Computed values

Within r2SCAN meta-GGA, Sr2Au (Fm-3m) (on the lattice of Ba2Au) is found to have a mean nearest-neighbor separation of 3.434 Å and a mean bond length between the Sr site and its 4 nearest neighbours of 3.434 Å.

ScBiO3 (Cc, No. 9) (+3% equibiaxial strain in (001), other strain components zero) was studied in GGA-PBEsol, where its mean nearest-neighbor separation equals 2.120 Å, its shortest Bi nearest-neighbour distance equals 2.174 Å and its maximum first-shell bond length around bismuth equals 2.584 Å.

Sc6CuAuIn4 (I4/mmm, No. 139) (+3% equibiaxial strain in (001), other strain components zero) was studied in r2SCAN meta-GGA, where its mean nearest-neighbor separation equals 3.036 Å, its shortest Sc nearest-neighbour distance equals 2.918 Å and its maximum first-shell bond length around scandium equals 3.436 Å.

Within r2SCAN meta-GGA, HfTiRuPtSb2 (Cc, No. 9) (uniaxial strain ∥ [010]: +2.4%, transverse dimensions constant) is found to have a mean nearest-neighbor separation of 2.670 Å, a shortest Ti nearest-neighbour distance of 2.634 Å and a maximum first-shell bond length around titanium of 3.262 Å.

Within HSE06 hybrid DFT, Rb2LiYI6 (Fm-3m, No. 225) (in the Cs2LiYI6 lattice) is found to have a mean nearest-neighbor separation of 3.255 Å and a mean bond length between the Rb site and its 12 nearest neighbours of 4.255 Å.

NiCo3 (Pm-3m) (on the lattice of MoCo3) was studied in r2SCAN meta-GGA, where its mean nearest-neighbor separation equals 2.519 Å and its mean bond length between the Ni site and its 12 nearest neighbours equals 2.519 Å.

Within r2SCAN meta-GGA, SrLaZn2Sb2 (P-3m1, No. 164) (in the SrLaCu2Sb2 lattice) is found to have a mean nearest-neighbor separation of 2.838 Å and a mean bond length between the Zn site and its 3 nearest neighbours of 2.667 Å.

InGa6P4Sb3 (Cm, No. 8) (in the InGa6As4Sb3 lattice) was studied in r2SCAN meta-GGA, where its mean nearest-neighbor separation equals 2.487 Å and its mean bond length between the P site and its 4 nearest neighbours equals 2.488 Å.

Within r2SCAN meta-GGA, YbPdAg4 (F-43m) (on the lattice of YbPdCu4) is found to have a mean nearest-neighbor separation of 2.609 Å and a mean bond length between the Ag site and its 6 nearest neighbours of 2.471 Å.

nickel monosilicide (Pmmn, No. 59) (+4.5% shear, axes [010] and [100]) was studied in r2SCAN meta-GGA, where its mean nearest-neighbor separation equals 2.329 Å, its shortest Si nearest-neighbour distance equals 2.329 Å and its maximum first-shell bond length around silicon equals 2.687 Å.

Within r2SCAN meta-GGA, CuTl2PS2 (I-4m2, No. 119) (in the CuIn2PS2 lattice) is found to have a mean nearest-neighbor separation of 2.413 Å and a mean bond length between the Tl site and its 4 nearest neighbours of 2.548 Å.

GaBP2 (P-4m2, No. 115) (+2.4% equibiaxial strain in (110), other strain components zero) was studied in GGA-PBEsol, where its mean nearest-neighbor separation equals 2.137 Å, its shortest P nearest-neighbour distance equals 2.074 Å and its maximum first-shell bond length around phosphorus equals 2.327 Å.

Within r2SCAN meta-GGA, LiInF4 (Cmmm, No. 65) (in the LiGaF4 lattice) is found to have a mean nearest-neighbor separation of 1.899 Å and a mean bond length between the In site and its 6 nearest neighbours of 2.037 Å.

Zn7S3Te4 (Imm2, No. 44) (+1.5% shear, axes [001] and [100]) was studied in HSE06 hybrid DFT, where its mean nearest-neighbor separation equals 2.468 Å, its shortest S nearest-neighbour distance equals 2.352 Å and its maximum first-shell bond length around sulfur equals 2.477 Å.

Within r2SCAN meta-GGA, Sr2In2O5 (I-42m, No. 121) (in the Ba2In2O5 lattice) is found to have a mean nearest-neighbor separation of 2.182 Å and a mean bond length between the Sr site and its 6 nearest neighbours of 2.693 Å.

Hg2InAlBr4 (P1, No. 1) (in the Hg2InAlCl4 lattice) was studied in GGA-PBEsol, where its mean nearest-neighbor separation equals 2.587 Å and its Br-site bond distance averaged over the first neighbor shell equals 2.309 Å.

ZnV2Ga4 (I4/mmm, No. 139) (in the MgV2Ga4 lattice) was studied in r2SCAN meta-GGA, where its mean nearest-neighbor separation equals 2.593 Å and its mean bond length between the Zn site and its 4 nearest neighbours equals 2.596 Å.

RbCdYF6 (P312, No. 149) (in the RbCdBiF6 lattice) was studied in r2SCAN meta-GGA, where its mean nearest-neighbor separation equals 2.278 Å and its mean bond length between the Y site and its 6 nearest neighbours equals 2.192 Å.

Within r2SCAN meta-GGA, BaSrZn4 (P6/mmm, No. 191) (in the BaSrAu4 lattice) is found to have a mean nearest-neighbor separation of 2.990 Å and a mean bond length between the Zn site and its 3 nearest neighbours of 2.769 Å.

Within GGA-PBEsol, ScCo2Al (Fm-3m) (on the lattice of ScCo2Sn) is found to have a mean nearest-neighbor separation of 2.649 Å and a mean bond length between the Al site and its 8 nearest neighbours of 2.649 Å.

La2Cu2SbP (P-6m2, No. 187) (in the La2Pt2SbP lattice) was studied in r2SCAN meta-GGA, where its mean nearest-neighbor separation equals 2.774 Å and its mean bond length between the Cu site and its 3 nearest neighbours equals 2.548 Å.

Ga3B2P3Sb2 (R3m, No. 160) (+1% equibiaxial strain in (0001), other strain components zero) was studied in r2SCAN meta-GGA, where its mean nearest-neighbor separation equals 2.267 Å, its shortest B nearest-neighbour distance equals 1.974 Å and its maximum first-shell bond length around boron equals 2.284 Å.

CaCdCu4O6 (Pmm2) (+3% biaxial strain in the (100) plane, other dimensions held) was studied in r2SCAN meta-GGA, where its mean nearest-neighbor separation equals 1.947 Å and its maximum first-shell bond length around copper equals 2.027 Å.

Within rVV10, VSn2S2Se4 (P3m1) (on the lattice of TaSn2S2Se4) is found to have a mean nearest-neighbor separation of 2.637 Å and a mean bond length between the V site and its 6 nearest neighbours of 2.543 Å.